First-principles data

Task: estimate the DD-PBE0 on HSE06 geometries result for hafnium-site niobium adjacent to a missing oxygen atom in monoclinic hafnium dioxide (charge -3, spin 1, on the O site with 3 Hf at a mean 2.08 Å, about C1 symmetry, nucleus: Nb with 4 O at 2.10 to 2.24 Å and 1 Hf at 2.78 Å, part of the defect and with the most spin) (remark: transition-metal guests' couplings missed their lab check; the ground state is unsure; much of the isotropic part may be the PAW potential's error; the PAW potential put a test molecule's isotropic part far off; the orbital term is left out, and may be large).
Answer: ⁹³Nb Fermi contact hyperfine coupling a_iso -42.7 MHz

Q: What does DD-PBE0 on HSE06 geometries give for zirconium-site niobium adjacent to interstitial hydrogen in monoclinic zirconium oxide in P21/c (charge -1, spin 1/2, about C1 symmetry, nucleus: Nb with 1 H at 1.77 Å and 7 O at 2.08 to 2.34 Å, part of the defect and with the most spin) (remark: transition-metal guests' couplings missed their lab check; much of the isotropic part may be the PAW potential's error; the PAW potential put a test molecule's isotropic part far off; the orbital term is left out, and may be large)?
A: The ⁹³Nb Fermi contact hyperfine coupling a_iso is -291 MHz.